DFT results

PBE0-D3(BJ)//ωB97X-D3(BJ) gives the gas-phase dissociative electron attachment e⁻ + ZnCl(dmae) → Zn(dmae) + Cl⁻ (dmae: 2-dimethylaminoethoxo) (remark: not checked against measurements) a thermochemical threshold Eth(0 K) of 1.13 eV.